Simulation summary

r2SCAN+rVV10 on rescaled rev-vdW-DF2 geometries gives As-doped Ru(0001) (one substitutional dopant, site 4.2 Å below the surface) (remark: the same calculation in rev-vdW-DF2 missed its lab check on pure metals) a substitutional impurity formation energy (μ_As set by gaseous AsH$_{3}$ minus 3/2 H$_{2}$, μ_Ru by bulk solid Ru) of 0.19 eV.
RPBE on rescaled rev-vdW-DF2 geometries gives a substitutional Sb atom in the top layer of Pt(111) (remark: the same calculation in rev-vdW-DF2 missed its lab check on pure metals) a substitutional impurity formation energy (μ_Sb set by gaseous SbH$_{3}$ minus 3/2 H$_{2}$, μ_Pt by bulk solid Pt) of -2.63 eV and an energy of the impurity at this site relative to the same kind of site 4.6 Å deep (negative means more stable here) of -1.00 eV.
r2SCAN+rVV10 on rescaled rev-vdW-DF2 geometries predicts that the Ag_Si defect in the topmost plane of the Si-terminated (111) surface of CoSi$_{2}$ (remark: the same calculation in rev-vdW-DF2 missed its lab check on pure metals; the thin clean slab is slightly more stable with its upper planes slid) has a substitution energy of Ag for Si relative to bulk Ag and bulk Si of 1.53 eV and an energy of the impurity at this site relative to the same kind of site 6.1 Å deep (negative means more stable here) of -1.02 eV.
BEEF-vdW on rescaled rev-vdW-DF2 geometries predicts that one Ti atom filling a single Al vacancy 2.1 Å beneath the Al/Co-terminated (110) facet of CoAl (remark: the same calculation in rev-vdW-DF2 missed its lab check on pure metals) has a substitution energy of Ti for Al relative to bulk Ti and bulk Al of -0.17 eV and an energy of the impurity at this site relative to the same kind of site 4.1 Å deep (negative means more stable here) of -0.20 eV.
BEEF-vdW on rescaled rev-vdW-DF2 geometries predicts that Cu-doped Pd(100) (one substitutional dopant, site 1.9 Å below the surface) (remark: the same calculation in rev-vdW-DF2 missed its lab check on pure metals) has a substitution energy of Cu for Pd relative to bulk Cu and bulk Pd of -0.30 eV and an energy of the impurity at this site relative to the same kind of site 3.9 Å deep (negative means more stable here) of -0.02 eV.
rev-vdW-DF2 gives substitutional O at a lattice site 0.7 Å below the stepped Rh(211) surface (structural relaxation displaces oxygen from the site) (remark: this method missed its lab check on pure metals; metastable, as the impurity lies lower away from the site) an O_Rh defect formation energy with chemical potentials from gas-phase H$_{2}$O minus H$_{2}$ for O and the elemental solid for Rh of 1.75 eV and an energy of the impurity at this site relative to the same kind of site 4.5 Å deep (negative means more stable here) of -1.86 eV.
rev-vdW-DF2 predicts that In-doped Ir(111) (one substitutional dopant, site 4.4 Å below the surface) (remark: this method missed its lab check on pure metals) has a substitutional impurity formation energy (μ_In set by gaseous InH$_{3}$ minus 3/2 H$_{2}$, μ_Ir by bulk solid Ir) of -1.28 eV.
BEEF-vdW on rescaled rev-vdW-DF2 geometries gives Cl in place of one Si atom in the top plane of the Si-terminated hexagonal MoSi2(10-11) surface (structural relaxation displaces chlorine from the site) (remark: the same calculation in rev-vdW-DF2 missed its lab check on pure metals; metastable, as the impurity lies lower away from the site) a substitution energy of Cl for Si (Cl referenced to gas-phase HCl minus ½ H$_{2}$, Si to solid Si) of -0.20 eV and an energy of the impurity at this site relative to the same kind of site 4.5 Å deep (negative means more stable here) of -4.74 eV.